Within LC-ωPBE-D3(BJ)/SMD//B3LYP-D4, the aqueous cleavage of the Si-Si bond of Si(OSiH3)(SiH3)(OH)-SiH3 (a cluster model of silicon with oxygen) by HF (3 additional explicit H₂O, etchant at 1 mol L⁻¹, associative reaction path) (remark: this method missed its lab check) is found to have a ΔG‡ at 25 °C (maximum rise in G from the reactants or any prior minimum) of 90.5 kJ mol⁻¹ and a log10 of the reaction rate per bond in 1/s from the Eyring equation at 25 °C with 1 M etchant of -3.1.

Within transition-state theory with Eckart tunneling on PBE0-D3(BJ)//ωB97X-D3(BJ), the gas-phase ligand exchange SiH2I2 + SiH3N(CH3)2 → SiHI2N(CH3)2 + SiH4 (remark: not checked against measurements; part of the path wasn't followed, so the barrier may be higher) is found to have a common logarithm of the high-pressure limiting rate coefficient in cm³ molecule⁻¹ s⁻¹ at 100 °C of -24.9, a common logarithm of the high-pressure limiting rate coefficient in cm³ molecule⁻¹ s⁻¹ at 200 °C of -23.0, a common logarithm of the high-pressure limiting rate coefficient in cm³ molecule⁻¹ s⁻¹ at 300 °C of -21.8 and a common logarithm of the high-pressure limiting rate coefficient in cm³ molecule⁻¹ s⁻¹ at 400 °C of -20.9.

O on P's site in zinc-blende InP (space group F-43m) (charge -1, no free-carrier scattering) was studied in HSE06 (partly with r2SCAN force constants) + T-matrix and Boltzmann transport (remark: the same calculation in r2SCAN missed its lab check on dopants that give free carriers; the defect's scattering is probably a little low; from a small supercell, whose images affect the defect strongly), where its κ_L at 300 K with 1 × 10¹⁷ defects/cm³ equals 71.4 W/mK, its κ_L at 300 K with 1 × 10¹⁸ defects/cm³ equals 68.9 W/mK, its lattice thermal conductivity at 300 K for a defect concentration of 1 × 10¹⁹ cm⁻³ equals 55.0 W/mK, its lattice thermal conductivity (LTC) with 1 × 10^20 defects/cm^3 at T = 300 K equals 30.5 W/mK and its phonon thermal conductivity at 300 K and a defect density of 1 × 10²¹ cm⁻³ equals 13.8 W/mK.

the reaction hfac* + CH3OH* → Hhfac* + CH3O* on Rh(211) (Hhfac: hexafluoroacetylacetone (enol), hfac: hexafluoroacetylacetonate) was studied in RPBE//rev-vdW-DF2, where its E_act vs. separately adsorbed reactants equals 0.19 eV.

A pair made of a H interstitial and a H interstitial in monoclinic hafnium oxide (total spin moment of 1 μB in the -1 charge state and 0 μB in the -2 charge state, with a metastable structure in the -1 charge state) was studied in HISS (remark: one charge is never the lowest (negative U); it has rearranged away from the named sites; the pair isn't bound at some charges; such values missed their lab check), where its E_em for electron capture at q = -1 (vertical, if radiative) equals 1.03 eV and its vertical photoionisation energy for electron release from charge state -2 equals 5.01 eV.

A pair made of Si at the Al position and a H interstitial in α-alumina (space group R-3c, No. 167) (charge -1, C3 symmetry, local vibrational mode: the highest of 2, mainly a stretch of Si-H) was studied in r²SCAN, where its KE(defect H)/KE(mode) equals 0.98 and its inclination to the c axis of the motion of the hydrogen atom in the defect equals 0 °.

Within dielectric-dependent range-separated hybrid r2SCAN, substitutional Si on the S site in freestanding 2H-WS2 monolayer (remark: such values missed their lab check) is found to have a (−/2−) thermodynamic transition level above the valence band edge of 3.00 eV, a (−/2−) thermodynamic transition level below the conduction band edge of -0.07 eV and an ε(-1/-2) − E_vac of -3.43 eV.

The reaction O-H* + Ru(PhEt)(Et-chd) → O-Ru(PhEt)(Et-chd·H)* (Ru(PhEt)(Et-chd) = (1-ethyl-1,4-cyclohexadiene)(ethylbenzene)ruthenium) on SiOCH, modeled as methylated amorphous SiO2 with 2.8 Si-CH3 and 1.4 OH per nm² (10 Pa gas pressure, 1.45 nm² cell) was studied in transition-state theory on ωB97M-V//r2SCAN+rVV10 (remark: r2SCAN+rVV10 missed its lab check on sticking probabilities; a lower path may exist; one patch of a glass that a learned potential made; the slab may have a lower form; with estimated vibrations), where its log10 of the surface reaction rate constant relative to the adsorbed state, k in s⁻¹, T = 250 °C equals -1.4.

Within PBEsol, the Ca vacancy on Ca-terminated C15 Al2Ca(100) (ideal cut, lowest-energy termination) (remark: not checked against measurements; this ideal face wouldn't be stable in equilibrium) is found to have an effective formation energy E_f,eff at T = 300 °C, referenced to the stoichiometric bulk of 0.30 eV.

gaseous AlF2(NH2) (name: amidodifluoroaluminium) was studied in ωB97M-V//ωB97X-D3(BJ), where its N 2p contribution to the hole orbital after ionisation without geometry relaxation equals 92 %, its Al 3p contribution to the hole orbital after ionisation without geometry relaxation equals 5 % and its rms radius of the hole orbital for vertical ionization equals 1.1 angstrom.

aqueous [Au(CH3N5)(OH)(H2O)2]²⁺ (square planar, singlet, ligand bound by 1 ring N, protonated at ring N; ligand, in any protonation state: 5-aminotetrazolate) was studied in B3LYP-D4/C-PCM with no outer waters, where its oxygen–hydrogen bond length for the most positive hydrogen equals 0.979 angstrom, its zero-point energy equals 345.9 kJ mol⁻¹ and its CN_Au equals 4.

the reaction Al(CH3)* → Al* + CH3* on Ni(111) was studied in rev-vdW-DF2, where its d(Al–C) at the transition state for the bond being cleaved equals 2.55 angstrom, its transition-state imaginary-mode wavenumber with immobile slab atoms, sign dropped equals 96 cm⁻¹, its q_Bader(ads) at the TS equals 0.82 e and its ΔE_ZPE‡ for the forward reaction equals -0.04 eV.

Within r²SCAN, an In atom (bonded to 6 O at 2.09 to 2.40 Å) in amorphous InGaZnO4 quenched at 3 K/ps (quenched sample no. 4, free of defects) (remark: such values missed their lab check, which had only other elements; a learned potential made the glass) is found to have a ¹¹⁵In quadrupole coupling C_Q (eQV_zz/h) of -238 MHz and an asymmetry η_Q of the quadrupole coupling tensor of 0.88.

the [Ti(C3H6NO3)(OH)3(H2O)] species in an aqueous medium (octahedral, singlet, ligand bound by 1 amine N and 1 carboxyl O, protonated at alcohol O; ligand, in any protonation state: L-serinate) was studied in ωB97M-V/SMD//B3LYP-D4 with 12 explicit outer waters, where its sum of IAO charges on the outer-shell water molecules equals 0.00 e.

Within RPBE + dilute-defect thermodynamics with r2SCAN vibrations, Ru vacancy in Ru2Al3 (space group I4/mmm) (remark: the same calculation in r2SCAN missed its lab check on diffusion in compounds; uses lower magnetic states in which it wasn't relaxed) is found to have a log10 of the equilibrium defect concentration per lattice site at 400 °C in the stoichiometric crystal of -13.7, a log₁₀ of the thermal-equilibrium defect concentration per lattice site at 400 °C for an 0.2 at.% Al excess of -7.1 and a log₁₀ of the thermal-equilibrium defect concentration per lattice site at 400 °C for an 0.2 at.% Ru excess of -20.1.

Cu(111) with adsorbed CHCCHCHCHC was studied in rev-vdW-DF2, where its nearest surface Cu distance from adsorbate C equals 1.94 angstrom and its longest C-C bond length in the adsorbate equals 1.43 angstrom.

Within harmonic transition-state theory on rev-vdW-DF2, the reaction Ni(cyclo[CCHCHCHCH])(Cp)* → Ni(Cp)* + cyclo[CCHCHCHCH]* on Ni/Si-terminated NiSi(111) (remark: this method missed its lab check on barriers; the saddle has no imaginary mode on a rigid slab) is found to have a log10 k_f(200 °C) in s⁻¹ of 11.9, a log10 k_f(300 °C) in s⁻¹ of 12.0, a log10 k_f(400 °C) in s⁻¹ of 12.1 and a log10(k_rev/s⁻¹) at 300 °C, per site at unit coverages of 7.7.

Within r2SCAN+rVV10, cerium-doped Pca2_1 HfO2 (12.5% of cation sites) with the dopants filling neighbouring cation planes perpendicular to the polar c axis successively (Hf28Ce4O64 cell at zero stress, coherent polarization reversal in which polar layers become spacers and vice versa) is found to have an average displacement of the anions with respect to the cations of 0.535 angstrom and an effective charge of an anion over its travel of -1.94 e.

Within rev-vdW-DF2, SiCl3OH adsorbed on Si-terminated Mo5Si3(110) (remark: this method missed its lab check) is found to have a chemisorption or physisorption energy (negative if bound) of -0.49 eV and a formation energy w.r.t. H2O(g) + SiH4(g) + HCl(g) + H2(g) of -3.77 eV.

Within HSE06 on r2SCAN geometries, an O atom (bonded to 3 In and 1 Ga at 1.82 to 2.28 Å) in amorphous oxide of In and Ga in the atomic ratio 3:1 (quenched sample no. 2, free of defects) (remark: such values missed their lab check; a learned potential made the glass) is found to have a ¹⁷O C_Q of 2.92 MHz.

Within r2SCAN ΔSCF on r2SCAN+rVV10 geometries, a surface Mo atom (bonded to O and 10 Mo, and to Mo of the adsorbate; 1.0 Å below the adsorbate-free surface's top heavy atom; one of 2 alike) beside reacted Mo(C6H6)2 (split into C6H6Mo (on Mo and O) and C6H6 (with no bond to the surface)) on Mo(110)-(2×1)-O (θ = 1/2, 3-fold hollow sites) (adsorbate coverage of 0.89 per nm²) (remark: its lab check passed, but had no case like this; other products may be lower) is found to have a BE(Mo 3d5/2) relative to the Fermi edge with single-line experimental calibration of 228.08 eV, a Mo 3d5/2 BE shift from the substrate signal of 0.18 eV, an initial-state term of ΔE_B(Mo 3d5/2) relative to the substrate line of 0.30 eV and a final-state contribution to the Mo 3d5/2 core-level shift relative to the substrate peak of -0.12 eV.

an Mg atom inserted into amorphous TaN (relaxation started from the biggest holes in the network, averaged over sites) was studied in PBEsol on r2SCAN geometries (remark: not checked against measurements; a learned potential made the glass; the glass settled further at some sites), where its incorporation energy with respect to bulk Mg equals 0.06 eV.

Within ωB97M-V//r2SCAN+rVV10, the reaction In* + 3 F* → In vacancy + InF3(g) at a top In atom (originally bonded to 6 F) on InF3 surface with (01-12) orientation (1.17 nm² supercell) (remark: not checked against measurements) is found to have a desorption energy of the volatile etch product of 4.89 eV.

Within r2SCAN ΔSCF, an O atom (neighbours In at 2.09 Å (which has 4 O), In at 2.15 Å (6 O), In at 2.16 Å (3 O); 2.3 Å from the defect) at an O vacancy (charge 0; the missing O was bonded to 2 In and 2 Zn; nearest metals In at 1.7 Å, Zn at 2.2 Å, In at 2.4 Å, Zn at 2.6 Å and Zn at 3.3 Å) in amorphous oxide of In and Zn in the atomic ratio 2:1 (remark: not checked against measurements; a learned potential made the glass) is found to have an O 1s binding energy relative to the average for oxygen in the defect-free film of -0.11 eV.

Within optB88-vdW//rev-vdW-DF2, the elementary step Ti(CH3)Cl3* + AlH2* → Ti(CH3)Cl2* + AlH2Cl* on the Al-terminated (110) surface of γ-TiAl (remark: this method puts whole depositions too far uphill; a bond is so stretched that an adsorbate may be little more than its pieces) is found to have a reaction energy relative to isolated adsorbed species, without coadsorbate interactions of 0.03 eV.

Cl interstitial in amorphous In-Ga-Zn-O (In:Ga:Zn = 3:1:1) (Fermi energy at E_C, chemical potential set by ½Cl2) was studied in HISS (remark: a learned potential made the glass; not checked against measurements), where its σ(E_f) over sites, q = -1 equals 0.44 eV.

Within rev-vdW-DF2, cyclo[CH(SiH3)CHCHCHCH] adsorbed on Sc/Si-terminated ScSi(010) (axes c < a < b) (remark: the program warned about an electronic state) is found to have a nearest surface Sc distance from adsorbate Si of 2.73 angstrom, a nearest surface Sc distance from adsorbate H of 1.99 angstrom, a nearest surface Sc distance from adsorbate C of 2.64 angstrom, a r_max(Si–H), adsorbate-internal bonds of 1.71 angstrom, a Si–C bond length in the adsorbate of 1.98 angstrom and a longest C-C bond length in the adsorbate of 1.49 angstrom.

Within LAK on r2SCAN geometries, a Ga atom (neighbours O at 1.80, 1.83 and 1.84 Å; nearest metal Ga at 2.51 Å; 4.83 Å from the defect) with the most spin in its sphere at an O vacancy holding one H (charge 0; as H on metal; the missing O was bonded to 3 Ga; nearest metals Ga at 1.7 Å, Ga at 1.8 Å, Ga at 2.4 Å, Ga at 3.4 Å and Ga at 3.7 Å) in amorphous oxide of Ga and Zn in the atomic ratio 5:1 (remark: not checked against measurements; a learned potential made the glass; the isotropic part lacks core polarization; this form is never the stable one in HSE06) is found to have an A_iso(⁶⁹Ga) of 1152 MHz, a smallest-magnitude principal value of the ⁶⁹Ga hyperfine tensor of 1069 MHz, a ⁶⁹Ga hyperfine tensor eigenvalue of second-largest magnitude of 1070 MHz and a largest-magnitude principal component of the gallium-69 hyperfine interaction of 1316 MHz.

Within LAK on r2SCAN geometries, an O atom (bonded to 3 In and 1 Ga at 2.00 to 2.30 Å) in non-crystalline In–Ga–Zn oxide with [In]:[Ga]:[Zn] = 10:1:1 (quenched sample no. 3, free of defects) (remark: such values missed their lab check; a learned potential made the glass; the sign means little, as η is near 1) is found to have a ¹⁷O C_Q of 0.76 MHz.

The reaction SiH2Cl* → SiH2* + Cl* (decomposition of an adsorbed fragment; the group's Cl moves to a surface Si atom that is three or more bonds from its site, and its Si atom bonds to a surface Si atom that is two bonds from its site) at the two atoms of one dimer (Si-SiH2Cl and Si-Cl) on otherwise adsorbate-free Si(001)-2×1 at −1.5% in-plane strain (2.29 nm² supercell) was studied in rev-vdW-DF2//r2SCAN+rVV10 (remark: not checked against measurements; a state with two lone dangling bonds may have a lower, spin-polarized form), where its reaction energy (ΔE_rxn) equals -0.31 eV.

Within PBEsol, polar orthorhombic (Pca21) Hf0.5Zr0.5O2 with Gd on 6.25% of the cation sites and compensating vacancies on 1.56% of the O sites ((111) film at +3% biaxial strain, one quasi-random Hf15Zr15Gd2O63 cell, uniform polarization reversal with oxygen crossing the cation planes, through Pbcm) (remark: the same calculation in r2SCAN+rVV10 missed its lab check; real films switch at far lower fields) is found to have a homogeneous-switching coercive field from the path's steepest slope, forward of 19.0 MV/cm and a homogeneous-switching coercive field from the path's steepest slope, backward of 17.5 MV/cm.

Within r2SCAN ΔSCF on HSE06 geometries, an N atom (bonded to 1 N at 1.61 Å and 2 Si at 1.69 to 1.78 Å; 0.0 Å from the defect's centre; 3.5 Å into the amorphous Si3N4 from the interface at the metal face (0001) of Al0.25Ga0.75N) at an N dangling bond (backed by two Si) (charge +1; 3.5 Å into the amorphous Si3N4 from the interface at the metal face (0001) of Al0.25Ga0.75N) in a stack of Si3N4 on the polar faces of Al0.25Ga0.75N (remark: atoms' shifts narrowly missed their lab check; one small model of the interface) is found to have a defect-induced shift in the N 1s binding energy of the same atom of 1.15 eV.